First-principles data

| Formula | Space group | Case | Functional | Adsorption energy of CO by HSE06 [eV] |
|---|---|---|---|---|
| Ti2In2N(0001) surface | R-3m, rhombohedral | - | the study of adsorption in HSE06 (starting from r2SCAN's structures) | 0.00 |
| Ca2CuZn2P3(0001) surface | P6_3/mmc, hexagonal | - | the study of adsorption in HSE06 (starting from r2SCAN's structures) | -0.17 |
| Sn5O6(100) surface | P2_1/c, monoclinic | slab: large | the study of adsorption in HSE06 (starting from r2SCAN+rVV10's structures) | -0.10 |
| Sr2Pt7AlP3(001) surface | I-4m2, tetragonal | - | the study of adsorption in HSE06 (starting from r2SCAN's structures) | -1.412 |
| CuTeSeCl | P21/c | (001) surface | the study of adsorption in HSE06 (starting from r2SCAN+rVV10's structures) | -0.03 |
| rock salt magnesium selenide(100) surface | - | - | the study of adsorption in HSE06 (starting from r2SCAN's structures) | -0.32 |
| ScInTe3 | C2/m | (20-1) surface, slab: large | the study of adsorption in HSE06 (starting from r2SCAN+rVV10's structures) | 0.01 |
| Ag2SnTe2Se | Cmc21 | (100) surface | the study of adsorption in HSE06 (starting from r2SCAN+rVV10's structures) | -0.11 |
| Cu2InGaTe4(110) surface | I-4, tetragonal | - | the study of adsorption in HSE06 (starting from r2SCAN's structures) | -0.43 |
| AgSn2Te3 | Immm | (010) surface | the study of adsorption in HSE06 (starting from r2SCAN+rVV10's structures) | 0.04 |
| Rb4Au6Se3S2(10-10) surface | P31m, trigonal | - | the study of adsorption in HSE06 (starting from r2SCAN+rVV10's structures) | -0.18 |
| Mg2ZnP2(11-20) surface | P3m1, trigonal | - | the study of adsorption in HSE06 (starting from r2SCAN+rVV10's structures) | -0.25 |
| InAlP2 | P-4m2 | (112) surface | the study of adsorption in HSE06 (starting from r2SCAN's structures) | -0.50 |
| TaNbO4 | C2/m | (001) surface | the study of adsorption in HSE06 (starting from r2SCAN's structures) | -0.84 |
| MgCd3Te4 | P-43m | (100) surface | the study of adsorption in HSE06 (starting from r2SCAN+rVV10's structures) | -0.04 |
| AgMg2InS4(110) surface | Pmn2_1, orthorhombic | slab: large | the study of adsorption in HSE06 (starting from r2SCAN's structures) | -0.43 |
| Ca5Al2Sb6(041) surface | Pbam, orthorhombic | - | the study of adsorption in HSE06 (starting from r2SCAN's structures) | -0.27 |
| LiAg5Cd4(001) surface | P-1, triclinic | - | the study of adsorption in HSE06 (starting from r2SCAN's structures) | -0.15 |
| cadmium tin phosphide chalcopyrite(001) surface | - | - | the study of adsorption in HSE06 (starting from r2SCAN+rVV10's structures) | -0.14 |
| SrAg2GeS4(010) surface | I222, orthorhombic | - | the study of adsorption in HSE06 (starting from r2SCAN's structures) | -0.18 |
| Bi2Sb2Te3Se3(11-20) surface | R3m, rhombohedral | - | the study of adsorption in HSE06 (starting from r2SCAN+rVV10's structures) | 0.04 |
| AgAlTe2 | I-42d | (110) surface | the study of adsorption in HSE06 (starting from r2SCAN+rVV10's structures) | -0.40 |
| Sb4Te2S(10-14) surface | R-3m, rhombohedral | - | the study of adsorption in HSE06 (starting from r2SCAN+rVV10's structures) | 0.01 |
| Hf4C3(24-1) surface | C2/c, monoclinic | - | the study of adsorption in HSE06 (starting from r2SCAN's structures) | -3.755 |